{"compound": "Ag5FCl4", "space_group": "I4/mmm, #139", "system": "under biaxial strain of +2.4% in the (001) plane", "method": "GFN1-xTB (tight binding)", "strain-induced change in total energy [meV atom⁻¹]": 6.469, "mean in-plane stress σ∥ (positive = tensile) [GPa]": 1.843}
{"compound": "CaZnO2", "space_group": "Pmmn, #59", "system": "under biaxial strain of +2.4% in the (001) plane", "method": "DFT (PBEsol)", "strain-induced change in total energy [meV atom⁻¹]": 10.65, "mean in-plane stress σ∥ (positive = tensile) [GPa]": 6.250}
{"compound": "YPtAlGe", "space_group": "Cmcm", "system": "-4.5% biaxial strain in the (001) plane, other dimensions held", "method": "PET-OMAD-S (machine-learned potential)", "strain-induced change in total energy [meV atom⁻¹]": 63.69, "mean in-plane stress σ∥ (positive = tensile) [GPa]": -13.40}
{"compound": "CrSi", "space_group": "P213", "system": "-1.5% biaxial strain in the (110) plane", "method": "DFT (PBEsol)", "strain-induced change in total energy [meV atom⁻¹]": 7.850, "mean in-plane stress σ∥ (positive = tensile) [GPa]": -7.093}
{"compound": "In3PAsSb", "space_group": "Pm, #6", "system": "(001) in-plane biaxial strain of +2%, no out-of-plane cell relaxation", "method": "PET-OMAD-S (machine-learned potential)", "strain-induced change in total energy [meV atom⁻¹]": 8.479, "mean in-plane stress σ∥ (positive = tensile) [GPa]": 2.217}
{"compound": "RuIrNi3Al5", "space_group": "P4mm", "system": "+1% biaxial strain in the (001) plane", "method": "PET-OMAD-S (machine-learned potential)", "strain-induced change in total energy [meV atom⁻¹]": 2.001, "mean in-plane stress σ∥ (positive = tensile) [GPa]": 2.619}
{"compound": "Ag2Al", "space_group": "Pmmn, #59", "system": "under biaxial strain of -0.5% in the (001) plane", "method": "EAM (force field)", "strain-induced change in total energy [meV atom⁻¹]": 0.408, "mean in-plane stress σ∥ (positive = tensile) [GPa]": -0.786}
{"compound": "WNi5Al4", "space_group": "P4/mmm, #123", "system": "under biaxial strain of +3% in the (001) plane", "method": "DFT (PBEsol)", "remark": "doubtful", "strain-induced change in total energy [meV atom⁻¹]": 13.51}
{"compound": "MnTe", "space_group": "P6_3/mmc, #194", "system": "under biaxial strain of +1% in the (0001) plane", "method": "MACE-MPA-0 (machine-learned potential)", "strain-induced change in total energy [meV atom⁻¹]": 1.063, "mean in-plane stress σ∥ (positive = tensile) [GPa]": 0.709}
{"compound": "stannite Cu2ZnSnS4", "system": "uniaxially strained by +0.75% along [110]", "method": "DFT (r2SCAN)", "strain-induced change in total energy [meV atom⁻¹]": 0.294, "σ (uniaxial, tension positive) [GPa]": 0.693}
{"compound": "LiVSe2", "space_group": "R3m, #160", "system": "under biaxial strain of +0.75% in the (0001) plane", "method": "PET-OMAD-S (machine-learned potential)", "strain-induced change in total energy [meV atom⁻¹]": 0.800, "mean in-plane stress σ∥ (positive = tensile) [GPa]": 1.042}
{"compound": "Sc5CuSe6S2", "space_group": "R3m", "system": "-1% biaxial strain in the (0001) plane", "method": "DFT (r2SCAN)", "strain-induced change in total energy [meV atom⁻¹]": 1.659, "mean in-plane stress σ∥ (positive = tensile) [GPa]": -1.080}
{"compound": "CuHg2InS4", "space_group": "Cm, #8", "system": "under biaxial strain of -2.4% in the (100) plane", "method": "vdW-DF-C09", "strain-induced change in total energy [meV atom⁻¹]": 7.665, "mean in-plane stress σ∥ (positive = tensile) [GPa]": -2.317}
{"compound": "Ti3MoAl2", "space_group": "Cmmm, #65", "system": "under biaxial strain of -1.5% in the (100) plane", "method": "EAM (force field)", "strain-induced change in total energy [meV atom⁻¹]": 4.473, "mean in-plane stress σ∥ (positive = tensile) [GPa]": -2.798}
{"compound": "Cr3FeCo4", "space_group": "I4/mmm, #139", "system": "(001) in-plane biaxial strain of +3%, no out-of-plane cell relaxation", "method": "MEAM (force field)", "strain-induced change in total energy [meV atom⁻¹]": 24.07, "mean in-plane stress σ∥ (positive = tensile) [GPa]": 10.49}
{"compound": "Sc2Cu2Ga", "space_group": "P4/mbm, #127", "system": "uniaxially strained by +1.2% along [110]", "method": "PET-OMat-S (machine-learned potential)", "strain-induced change in total energy [meV atom⁻¹]": 0.684, "σ (uniaxial, tension positive) [GPa]": 1.105}